Computed values

yttrium tin carbide (Y3SnC) [Pm-3m], (110) facet, terminated by half a plane of Y over YSnC by r²SCAN => work function 2.6 eV
CaCrNiAs2 [I-4m2], (101) surface, ending in As over Ni by r²SCAN => work function 4.8 eV